Q: What does r²SCAN+rVV10 give for one adsorbed Mo atom on the bare (110) surface of GaAs (remark: it lies within the top layers, so is no ordinary adatom; functionals disagree on its spin)?
A: The distance to the nearest Ga atom (at its lowest site) is 2.50 Å, the height above the clean surface's outermost atom (at its lowest site) is -0.36 Å, the Bader charge (at its lowest site) is 0.62 e and the magnitude of its Hirshfeld spin moment (at its lowest site) is 2.83 μB.